First-principles data

r2SCAN+rVV10 predicts that tetragonal AgZn2InTe4 [I-42m, tetragonal] has an Ag-projected mean phonon frequency of 84 cm-1, a Zn-projected mean phonon frequency of 133 cm-1, an In-projected mean phonon frequency of 119 cm-1 and a Te-projected mean phonon frequency of 113 cm-1.

DFT-r2SCAN predicts that orthorhombic Zn2GaO2N [Cmc21, orthorhombic] has a Zn-projected mean phonon frequency of 183 cm-1, a Ga-projected mean phonon frequency of 242 cm-1, an O-projected mean phonon frequency of 447 cm-1 and a N-projected mean phonon frequency of 600 cm-1.

r2SCAN+rVV10 predicts that monoclinic Bi2Se3 (bismuth(III) selenide) [P21/m, monoclinic] has a Bi-projected mean phonon frequency of 72 cm-1 and a Se-projected mean phonon frequency of 118 cm-1.

DFT-r2SCAN predicts that rhombohedral ScGaO3 [R-3, rhombohedral] has a Sc-projected mean phonon frequency of 293 cm-1, a Ga-projected mean phonon frequency of 225 cm-1 and an O-projected mean phonon frequency of 446 cm-1.

r2SCAN+rVV10 gives monoclinic AgCdAlTe3 [Cm, monoclinic] an Ag-projected mean phonon frequency of 80 cm-1, a Cd-projected mean phonon frequency of 95 cm-1, an Al-projected mean phonon frequency of 272 cm-1 and a Te-projected mean phonon frequency of 108 cm-1.

r2SCAN+rVV10 gives orthorhombic Sc3SbTe2 [Immm, orthorhombic] a Sc-projected mean phonon frequency of 162 cm-1, a Sb-projected mean phonon frequency of 126 cm-1 and a Te-projected mean phonon frequency of 110 cm-1.

DFT-r2SCAN gives rhombohedral AgBiIn4S8 [R3m, rhombohedral] an Ag-projected mean phonon frequency of 76 cm-1, a Bi-projected mean phonon frequency of 85 cm-1, an In-projected mean phonon frequency of 112 cm-1 and a S-projected mean phonon frequency of 230 cm-1.

DFT-r2SCAN predicts that TlVO3 [Pbcm] has a Tl-projected mean phonon frequency of 40 cm-1, a V-projected mean phonon frequency of 397 cm-1 and an O-projected mean phonon frequency of 397 cm-1.

DFT-r2SCAN gives orthorhombic LiMnO4 (lithium permanganate) [Cmcm, orthorhombic] a Li-projected mean phonon frequency of 290 cm-1, a Mn-projected mean phonon frequency of 447 cm-1 and an O-projected mean phonon frequency of 444 cm-1.

DFT-r2SCAN predicts that orthorhombic SrLaGa3O7 [Cmm2, orthorhombic] has a Sr-projected mean phonon frequency of 127 cm-1, a La-projected mean phonon frequency of 125 cm-1, a Ga-projected mean phonon frequency of 256 cm-1 and an O-projected mean phonon frequency of 431 cm-1.

DFT-r2SCAN predicts that alpha-hafnium oxide phosphate [C2/m, monoclinic] has a Hf-projected mean phonon frequency of 165 cm-1, a P-projected mean phonon frequency of 659 cm-1 and an O-projected mean phonon frequency of 514 cm-1.

r2SCAN+rVV10 gives monoclinic Ba2ZnBiAs [P21/m, monoclinic] a Ba-projected mean phonon frequency of 78 cm-1, a Zn-projected mean phonon frequency of 131 cm-1, a Bi-projected mean phonon frequency of 65 cm-1 and an As-projected mean phonon frequency of 139 cm-1.